DFT results

Compound	Symmetry	Case	expt.	Functional	Remark	Result
Si$_{2}$CGe	P3m1, No. 156	neutral silicon-site vacancy (V$_\text{Si}$) (site 5 of 6), 36-atom supercell, elemental reference states	-	revTPSS	doubtful: it includes the strain energy of another functional's geometry	defect formation energy 2.49 eV
BiSbSeTe$_{2}$	C2/m, No. 12	two-dimensional crystal, 2 monolayers	-	HSE06@PBE	-	ionization potential 4.99 eV
Sr$_{2}$ZrRuO$_{6}$	I4/m, No. 87	neutral oxygen-site vacancy (V$_\text{O}$) (6-fold site), 30-atom supercell	-	GGA-PBEsol	-	density of states within about 0.4 eV of the Fermi level 0.353 states/eV per atom; spin polarisation near the Fermi level -67.39 %; net spin moment of the cell 5.999 μB; largest spin moment on one atom 1.674 μB
MoRuSi (110) surface	F$\bar{4}$3m, No. 216	d$_{slab}$ = 10.2 Å	-	LDA	-	density of states within about 0.2 eV of the Fermi level 0.679 states/eV per atom
Al4P2AsSb	P1	neutral P vacancy (site 2 of 2), 32-atom cell	-	GGA-PBE	-	mean outward shift of the defect site's first shell of neighbours -0.132 Å; largest shift of a host atom 0.852 Å
normal spinel magnesium indium oxide	-	-	-	r2SCAN+D4	-	mean electron mass 0.28 electron masses
ordered Zn$_{0.5}$Cd$_{0.5}$Ge$_{0.5}$Si$_{0.5}$O$_{3}$	R3, No. 146	-	-	rSCAN	doubtful: it includes the strain energy of another functional's geometry	energy of formation -1.97 eV per atom
PdSeS	P2$_{1}$/c, No. 14	nitrogen-for-sulfur substitution (N$_\text{S}$), 1/8 substitution	undoped PdSeS (PdS2 type): band gap = 0.65 eV	B3LYP	-	calculated widest gap near the Fermi level 1.001 eV; calculated gap between filled and empty levels 1.001 eV; net spin moment of the cell 1 μB; largest spin moment on one atom 0.383 μB
Hf$_{3}$CN$_{2}$	I4/mmm, No. 139	neutral antisite nitrogen on the carbon sublattice (N$_\text{C}$), 30-atom supercell	-	GGA-PBE	-	density of states within about 0.4 eV of the Fermi level 0.246 states/eV per atom
ordered Hf$_{0.5}$Ti$_{0.5}$N (110) surface	P4/mmm, No. 123	d$_{slab}$ = 6.5 Å	-	r²SCAN	-	work function 2.21 eV
Co8GeSi7	R3	-	-	GFN1-xTB (tight binding)	-	shear modulus (Hill average) 72.76 GPa; Young's modulus (Hill average) 193.8 GPa; elastic constant C11 287.2 GPa; elastic constant C12 142.7 GPa; elastic constant C13 148.5 GPa; elastic constant C33 271.2 GPa
TaV$_{2}$C$_{3}$	P$\bar{6}$2c, No. 190	-	-	GGA-PBEsol	-	density of states within about 0.4 eV of the Fermi level 0.763 states/eV per atom; spin polarisation near the Fermi level -0.24 %; largest spin moment on one atom 0.632 μB
Li$_{6}$LaYBi$_{4}$	P2/m, No. 10	germanium-for-bismuth substitution (Ge$_\text{Bi}$) (next to 2 La, 7 Li and 1 Y), 1/8 substitution	-	rSCAN	doubtful: it includes the strain energy of another functional's geometry	substitution energy 0.94 eV
Ta$_{2}$NbGe$_{6}$ (001) surface	C222, No. 21	d$_{slab}$ = 6.8 Å	-	GGA-PBE	-	surface energy 1.82 J/m²
CdGeHf$_{2}$Cl$_{12}$	R$\bar{3}$m, No. 166	-	-	LDA	doubtful: it includes the strain energy of another functional's geometry	energy of mixing from CdHfCl6 and GeHfCl6 in the R-3m structure -1.033 meV/atom
ordered In$_{0.5}$Ga$_{0.5}$Se	R3m, No. 160	two-dimensional crystal, 2 monolayers	-	PBE0@PBE	doubtful	ionization potential 6.11 eV
GeSiCSn	P3m1, No. 156	-	-	GGA-PBEsol	-	energy of formation 0.39 eV per atom
HfSnO$_{4}$ (010) surface	Cmmm, No. 65	d$_{slab}$ = 3.5 Å	-	HSE	-	electron affinity 6.09 eV
Tl$_{2}$FeGeTe$_{4}$	I$\bar{4}$2m, No. 121	-	-	GGA-PBEsol	-	calculated band gap 0.00 eV
WSSe	R3m, No. 160	two-dimensional crystal, 1L	-	HSE06@PBE	doubtful	ionization potential 5.20 eV
CdCl$_{2}$ (cadmium chloride)	R$\bar{3}$m, No. 166	two-dimensional crystal, 3 monolayers	-	HSE06@PBE	-	electron affinity 3.99 eV
PtNiSi$_{2}$	Pmn2$_{1}$, No. 31	ε$_{biaxial}$ = -3.6%, strain plane (010) in the ordered-cell basis	-	GGA-PBE	-	lattice constant a 3.395 Å; lattice constant b 5.623 Å; lattice constant c 5.627 Å
AuAg$_{3}$ (001) surface	C2/m, No. 12	d$_{slab}$ = 14.7 Å	-	LDA	-	density of states within about 0.2 eV of the Fermi level 0.270 states/eV per atom
AgIn (11$\bar{2}$0) surface	P$\bar{6}$m2, No. 187	d$_{slab}$ = 9.7 Å	-	r²SCAN	-	density of states within about 0.2 eV of the Fermi level 0.358 states/eV per atom
InBP$_{2}$	R3m, No. 160	mercury-for-indium substitution (Hg$_\text{In}$), 1/7 substitution	-	GGA-PBEsol	-	substitution energy 0.27 eV
GaSb (gallium antimonide)	-	neutral antisite antimony on the gallium sublattice (Sb$_\text{Ga}$), supercell of 32 atoms, under antimony-rich conditions	-	GGA-PBE	doubtful	defect formation energy 1.13 eV
ordered Mg$_{0.5}$Zn$_{0.5}$O (110) surface	P4/mmm, No. 123	d$_{slab}$ = 6.4 Å	Mg0.5Zn0.5O (alloy): band gap = 4.5 eV (film)	GGA-PBEsol	-	calculated band gap 1.12 eV
HfZr$_{2}$N$_{3}$	P$\bar{3}$m1, No. 164	-	-	PET-MAD-S 1.6 (machine-learned potential)	-	bulk modulus 212 GPa
MgSnN2	R3m	(11-20) surface, 3.4 Å film	-	GGA-PBEsol	-	mean distance to the nearest neighbour 1.950 Å; distance between the film's outermost nuclei 1.837 Å; shortest distance between two atoms 1.933 Å
zinc-blende cadmium oxide (110) surface	-	d$_{slab}$ = 5.5 Å	-	HSE	-	electron affinity 4.49 eV
ordered Sn$_{0.25}$Si$_{0.25}$Ge$_{0.5}$	P3m1, No. 156	-	-	GGA-PBE	-	volume 25.8 Å³ per atom
PdNiSi2	-	(010) film, about 12 Å thick (on the ordered crystal's own axes)	-	PW91	-	work function 4.33 eV